First-principles data

Crystal & Space group & Case & Functional & Remark & DOS near EF (about ±0.2 eV) [states/eV per atom] \\
\hline
HfN (hafnium(III) nitride) & P6₃/mmc & (101̄0) face, d_slab = 8.1 Å & HSE06 & doubtful & 0.256 \\
PdAgF₄ (100) surface & C2/m & d_slab = 3.6 Å & PBEsol & - & 0.298 \\